DFT results

formula; symmetry; theory; enthalpy of formation [eV per atom]
Ir2ZnSi; Cmcm; r2SCAN meta-GGA; -0.5
MgNi3Si6; R-3m; r2SCAN meta-GGA; -0.3
Ni8Pt2Ge; C2/m; r2SCAN meta-GGA; -0.1
Sc3Pd5; Cmmm; r2SCAN meta-GGA; -0.9
Cs3PtO4; I4/mmm; r2SCAN meta-GGA; -1.2
ZrIr6Ga5; Cmmm; r2SCAN meta-GGA; -0.6
K2As2Se3S; P1; r2SCAN+rVV10; -0.7
YTi2Ni9; P4/mmm; r2SCAN meta-GGA; -0.3
Ba3PdIn3; C2/m; r2SCAN meta-GGA; -0.6
Ti2Nb4Zn3C3; C2/c; r2SCAN meta-GGA; -0.5
Cs2(HTe)(SeH); Pm; r2SCAN+rVV10; -0.8
Rb3NbSe4; I-43m; r2SCAN+rVV10; -1.3
Li2TeBr6; P-31m; r2SCAN+rVV10; -1.0
Mn3OF5; P2/m; r2SCAN+U; -2.7
Ca3Ag4Si4; Immm; r2SCAN meta-GGA; -0.3
BaPt4Sn2; I4/mcm; r2SCAN meta-GGA; -0.6
La2Pd4AuSn3; P-4m2; r2SCAN meta-GGA; -0.8
Co2HfNb4Se12; C2/m; r2SCAN+rVV10; -0.9
C6H10Cu2N20; P21/c; r2SCAN+rVV10; 0.2
LaTaIr2Al; I-4m2; r2SCAN meta-GGA; -0.8
Mg3Pd4In4; Immm; r2SCAN meta-GGA; -0.5
NbCo2Zn; P4/mmm; r2SCAN meta-GGA; -0.1
MgPd5Al6; Cmmm; r2SCAN meta-GGA; -0.7
Na4La3CeS8; R-3m; r2SCAN+rVV10; -2.1
C16H13IN2S; P-1; r2SCAN+rVV10; 0.0
La3NiPt2In3; P-62m; r2SCAN meta-GGA; -0.9
ZnGa4Al7; P-3m1; r2SCAN meta-GGA; 0.1
ScMgCu2; P4/mmm; r2SCAN meta-GGA; -0.2
Nb6MoCo; I4/mmm; r2SCAN meta-GGA; 0.0
La2Rh3InGe4; P-4m2; r2SCAN meta-GGA; -0.8
Ni5Ga3Si2; Cmcm; r2SCAN meta-GGA; -0.4
Sc2PdSi2; C2/m; r2SCAN meta-GGA; -1.0